Computed values

r²SCAN predicts that monoclinic Na2CO3 (disodium carbonate) (space group C2/m) (remark: doubtful: it includes the strain energy of another functional's geometry) has an E_f of -1.90 eV per atom. Experimentally, it has a formation enthalpy of -1130.7 kJ/mol (298.15 K). PBE gives the (110) surface of tetragonal ordered Mg0.75Zn0.25O (space group P4/mmm) (6.3 Å thin film) (remark: doubtful: it includes the strain energy of another functional's geometry) a surface energy γ of 0.78 J/m². PBEsol predicts that the (010) surface of MoO2-type technetium(IV) oxide (4.8 Å thin film) has a mean nearest-neighbour (NN) spacing of 1.871 Å, a film thickness measured between the outermost atomic centers of 4.316 Å and a shortest interatomic distance of 1.868 Å. PBEsol predicts that the (11-20) surface of trigonal ordered In0.5Ga0.5As (space group P3m1) (6.2 Å thin film) has an ionisation energy of 5.25 eV. HSE06 predicts that a nanosheet of monoclinic ordered Sn0.5Ge0.5SSe (space group Pm) (3L) (remark: doubtful) has an ionisation energy of 5.81 eV. PBE predicts that Zn2STe (space group R3m) has a calculated lowest direct bandgap of 0.336 eV. PBE+D3 predicts that the (001) surface of rock-salt lithium chloride (space group Fm-3m) (7.7 Å thin film) has a conduction band minimum below the vacuum level of 0.62 eV. HSE06 predicts that a (10-10) slab of intermetallic Li3LaBi2 (~12 Å thick) (remark: doubtful: the step to a band edge, which was taken from another method's bands, may not hold here) has an ionisation energy of 3.92 eV. PBE gives a (110) slab of intermetallic ScAg (~12 Å thick, outermost Sc replaced by Cd) a mean nearest-neighbour (NN) spacing of 2.917 Å, a z_max − z_min of the atomic positions of 9.732 Å and a distance from a substituted site to the nearest host atom in the film of 2.969 Å. HSE06@PBE predicts that orthorhombic HfO2 (hafnium(IV) oxide) (space group P21212) has a calculated largest spacing between adjacent energy levels near the Fermi level of 5.676 eV and a calculated energy gap between occupied and unoccupied states of 5.676 eV. Experimentally, HfO2 (phase not stated) has a band gap of 6.0 eV. rev-vdW-DF2 gives a neutral missing germanium atom (v(Ge)) (site 3 of 4) in monoclinic ordered Sn0.2Ge0.8S0.2Te0.8 (space group Cm) (pure-element reservoirs, 30-atom supercell) (remark: doubtful: it includes the strain energy of another functional's geometry) a formation energy of 1.17 eV. PBE predicts that the (100) surface of tetragonal CaSc2CO2 (space group I4/mmm) (5.9 Å thin film) has a mean nearest-neighbour (NN) spacing of 2.163 Å, a film thickness measured between the outermost atomic centers of 3.922 Å and a shortest interatomic distance of 2.063 Å. WC predicts that the (110) surface of HfTi2N3 (space group I4/mmm) (4.3 Å film) (remark: doubtful: it includes the strain energy of another functional's geometry) has a surface energy γ of 1.68 J/m². LDA gives an iron dopant on a gallium site (Fe(Ga)) (site 1 of 4) in delta-gallium monoselenide (4.17% Fe substitution) (remark: doubtful: the moment doesn't fit the electron count, so bands are partly filled on this k-mesh) a total spin magnetic moment of the cell of 4.125 Bohr magnetons and a largest atomic spin magnetic moment of 3.449 Bohr magnetons. r2SCANh predicts that an indium dopant on a scandium site (In(Sc)) in cryolite-type Na3ScCl6 (1 in every 4 substituted) has a calculated largest spacing between adjacent energy levels near the Fermi level of 5.237 eV and a calculated energy gap between occupied and unoccupied states of 5.237 eV. PBEsol gives the (10-10) surface of hexagonal iron monogermanide (15.6 Å thin film) a mean nearest-neighbour (NN) spacing of 2.418 Å, a film thickness measured between the outermost atomic centers of 13.94 Å and a shortest interatomic distance of 2.390 Å. HSEsol predicts that a neutral tellurium self-interstitial (Te(i)) in trigonal GeBi3SbTe7 (space group P3m1) (simulation box of 36 atoms) has a calculated largest spacing between adjacent energy levels near the Fermi level of 0.670 eV and a calculated energy gap between occupied and unoccupied states of 0.670 eV. PBE gives the (10-10) surface of hexagonal ZrN (zirconium(III) nitride) (space group P63/mmc) (5.5 Å thin film) (remark: doubtful: it includes the strain energy of another functional's geometry) a surface energy γ of 2.01 J/m². PBE gives monoclinic ZrSi2N4 (space group Pm) an a-axis length of 7.857 Å, a lattice parameter b of 3.087 Å and a cell parameter along the c axis of 7.865 Å. PBE predicts that the (001) surface of monoclinic GeSi2 (space group C2/m) (H-capped slab of thickness 13.5 Å) has an ionisation energy of 4.47 eV. PBE predicts that rhombohedral GaInAsBi (space group R3m) has an E_f of -0.11 eV per atom. LDA predicts that a nanosheet of rhombohedral Sb2SeTe2 (space group R3m) (1 ML) has a directional harmonic mean hole mass ⟨1/m_h*⟩⁻¹ of 0.293 m_e. HSE06@PBE gives the (10-10) surface of trigonal CsTlI2 (cesium thallium iodide) (space group P-3m1) (13.5 Å thin film) a conduction band minimum below the vacuum level of 2.46 eV. PET-MAD-S 1.6 (machine-learned potential) predicts that the (0001) surface of MoAlSi (space group P3212) (11.0 Å film) has a surface energy γ of 2.33 J/m².